Simulation summary

Crystal & Space group & Theory & Remark & Result & expt. \\
\hline
zinc-blende InP & F-43m & vdW-DF2 & - & TO phonon at Γ 263 cm⁻¹ & zone-centre TO phonon = 9.21 THz (298 K, infrared reflection) \\
Cl$_{5}$KPb$_{2}$ & No. 14 & DFT (PBE) & it relaxed far from the starting structure; the highest polar mode's & TO phonon at Γ 205 cm⁻¹ & - \\
T′-Nd2CuO4 & I4/mmm & PBE0 & the highest polar mode's & TO phonon at Γ 521 cm⁻¹ & - \\
rock-salt BaO & No. 225 & B3LYP & - & TO phonon at Γ 99.4 cm⁻¹ & zone-centre TO phonon = 4.32 THz (rock salt, 300 K, inelastic neutron scattering) \\
kyawthuite (BiO$_{4}$Sb) & - & r²SCAN+rVV10 & the highest polar mode's & TO phonon at Γ 706 cm⁻¹ & - \\
BaMnO$_{3}$ & No. 186 & revPBE+D3 & the highest polar mode's & TO phonon at Γ 584 cm⁻¹ & - \\
chalcopyrite CuFeS$_{2}$ & - & r²SCAN+rVV10 & the highest polar mode's & TO phonon at Γ 368 cm⁻¹ & - \\
rock-salt YbS & Fm-3m & r²SCAN+rVV10 & - & TO phonon at Γ 236 cm⁻¹ & zone-centre TO phonon = 203 cm⁻¹ (77 K, IR) \\
diamond-cubic Ge & Fd-3m & DFT (PBEsol) & - & TO phonon at Γ 285 cm⁻¹; LO phonon at Γ 285 cm⁻¹ & zone-centre TO phonon = 300.7 cm⁻¹ (diamond structure, 300 K, Raman line, Raman scattering), zone-centre LO phonon = 9 THz (cubic) \\
rock-salt SrSe & Fm-3m & vdW-DF3-opt2 & - & TO phonon at Γ 138 cm⁻¹ & zone-centre TO phonon = 141 cm⁻¹ \\
layered lithium cobaltate & R3̄m & PBE0 & the highest polar mode's & TO phonon at Γ 633 cm⁻¹ & - \\
galena (PbS) & - & revPBE & negative for an imaginary frequency, though too near zero to be told from a real one & TO phonon at Γ -1.34 cm⁻¹ & zone-centre TO phonon = 65.3 cm⁻¹ (300 K) \\
Si & - & revPBE+D3 & D3 may have made this false & TO phonon at Γ 527 cm⁻¹; LO phonon at Γ 527 cm⁻¹ & zone-centre TO phonon = 521 cm⁻¹ (diamond, 298 K, Raman scattering), zone-centre LO phonon = 64 meV (298 K) \\
perovskite KMgF3 & Pm-3m & DFT (PBEsol) & the highest polar mode's & TO phonon at Γ 461 cm⁻¹ & - \\
delafossite CuGaO$_{2}$ & No. 166 & r²SCANh & the highest polar mode's & TO phonon at Γ 633 cm⁻¹ & - \\
F$_{6}$K$_{3}$Y & No. 14 & DFT (PBE) & the highest polar mode's & TO phonon at Γ 390 cm⁻¹ & - \\
rock-salt BrK & - & revPBE+D3 & - & TO phonon at Γ 114 cm⁻¹ & zone-centre TO phonon = 113 cm⁻¹ (rock-salt, single crystal, from assignment of second-order Raman spectra) \\
zinc-blende GaP & F-43m & r²SCAN-L & - & TO phonon at Γ 354 cm⁻¹ & zone-centre TO phonon = 367 cm⁻¹ (zincblende, Raman) \\
B1 AgBr & - & vdW-DF2 & - & TO phonon at Γ 68.1 cm⁻¹ & zone-centre TO phonon = 79 cm⁻¹ (NaCl type) \\
AsIn & - & PET-OMAD, harmonic, on a structure that the potential relaxed and DFT didn't & - & TO phonon at Γ 209 cm⁻¹ & zone-centre TO phonon = 218 cm⁻¹ (table mostly at 300 K) \\
rock-salt PbTe & - & PET-OMat, harmonic, on a structure that the potential relaxed and DFT didn't & negative for an imaginary frequency, though too near zero to be told from a real one & TO phonon at Γ -7.58 cm⁻¹ & zone-centre TO phonon = 32 cm⁻¹ \\
AlN & No. 216 & rev-vdW-DF2 & - & TO phonon at Γ 648 cm⁻¹ & zone-centre TO phonon = 655 cm⁻¹ (zincblende) \\
cubic CoO & No. 225 & B3LYP & - & TO phonon at Γ 315 cm⁻¹ & zone-centre TO phonon = 349 cm⁻¹ (infrared) \\
rock-salt RbF & Fm-3m & revPBE+D3 & - & TO phonon at Γ 136 cm⁻¹ & zone-centre TO phonon = 154 cm⁻¹ (table mostly at 300 K) \\